First-principles data

crystal  space group  case  theory  remark  result
C2 Hf1 S2 Sc3  P3m1  neutral sulfur vacancy (VS) (next to 6 Sc), 32-atom simulation cell  PBEsol  -  mean density of states in a window of roughly ±0.4 eV centred on E_F 0.352 states/eV per atom
ordered PbSe₀.₄Te₀.₆ (100)  I4/mmm  film 4.5 angstroms in thickness  HSE06  doubtful: it includes the strain energy of another functional's geometry  surface energy γ 0.16 J m⁻²
Cd3 Mg1 S2 Te2 (010)  Cm  film 10.9 angstroms in thickness  HSE06  -  surface energy γ 0.30 J m⁻²
Ta3Mo2  R-3m  neutral Ta vacancy (next to 6 Mo and 8 Ta), 35-atom cell, Ta-rich  r²SCAN-L  doubtful: it includes the strain energy of another functional's geometry  E_form 4.73 eV
L12 Co₃Pd (111)  -  film 6.2 angstroms in thickness  MACE-MPA-0 (machine-learned potential)  -  surface energy γ 1.80 J m⁻²
Au1 Ca2 Cu1 P2  P-6m2  -  OFR2  doubtful: the average over energy may be far from the value at the Fermi level itself, and can even change the other way  mean density of states in a window of roughly ±0.4 eV centred on E_F 0.238 states/eV per atom
Co3 Ge3 Pd1 Si1 (010)  Cm  film 8.9 angstroms in thickness  PBEsol  doubtful: the cell's symmetry or starting geometry may have kept it from a lower structure  surface energy γ 1.64 J m⁻²
ordered GaSe₀.₅S₀.₅  R3m  phosphorus-on-sulfur substitution (PS), substituted fraction x = 1/7  rev-vdW-DF2  -  substitutional energy 1.59 eV
As2 Sc3 Te1  P6₃/mmc  phosphorus-on-tellurium substitution (PTe), substituted fraction x = 1/8  r2SCAN  -  substitutional energy 0.01 eV
Cl6 Hg1 K2 Mn1 (110)  P-1  film 10.8 angstroms in thickness  PBEsol  not the ground state; doubtful: the cells may differ in a second way, such as a distortion that only some of them made, so their differences needn't come from the stated change  calculated bandgap 1.26 eV
Al1 Au5  -  slab cut parallel to the (10-10) plane, ~13 Å thick ({11-20} of the parent hexagonal lattice), outermost Au replaced by Cu  PBEsol  -  E_vac − E_F 4.76 eV
Hf6CuZn5  C2/m  -  r²SCAN+SOC  -  mean density of states in a window of roughly ±0.4 eV centred on E_F 0.642 states/eV per atom
Cd2 Pb6 Se1 Te7  Pm  neutral interstitial oxygen (Oᵢ), 32-atom simulation cell  evGW0@PBEsol  -  calculated largest E_g near the Fermi energy 0.850 eV; calculated energy separation between the highest filled and lowest empty states 0.850 eV
Pd2NiAu  R-3m  (10-10) surface, 5.6 Å film  PBEsol  -  mean density of states in a window of roughly ±0.2 eV centred on E_F 1.374 states/eV per atom; spin polarisation in the vicinity of the Fermi level -64.28 %; maximum local spin moment 0.976 μ_B
Cu1 O2 Sr1  -  slab cut parallel to the (100) plane, thickness ≈ 9 Å, Zn substituted for the outermost Cu  r2SCAN  -  mean density of states in a window of roughly ±0.2 eV centred on E_F 0.246 states/eV per atom; maximum local spin moment 0.132 μ_B
Cr1 Ge2 Li1 O6  C2/c  -  r²SCAN+rVV10  -  formation energy per atom -2.09 eV atom⁻¹